Calculated properties

Calculations on Sr4Ga3Si [No. 25] with r²SCAN yield a bulk modulus B of 35 GPa. With r²SCAN+rVV10, we obtain for La2MoO6 [No. 142] a bulk modulus B of 109 GPa. With r²SCAN, we obtain for Ce3Co2Si4 [No. 12] a bulk modulus B of 87 GPa. Calculations on ZnZr8N4 [No. 87] with GGA-PBEsol yield a bulk modulus B of 147 GPa. With r²SCAN, we obtain for Ag8Cd15Al8RhO32 [No. 82] a bulk modulus B of 113 GPa. Calculations on Fe4Ni15Si [No. 123] with r²SCAN yield a bulk modulus B of 216 GPa. With r²SCAN, we obtain for RhAg24Sn7 [No. 44] a bulk modulus B of 93 GPa. With r²SCAN, we obtain for Ta11WSi24 [No. 5] a bulk modulus B of 199 GPa.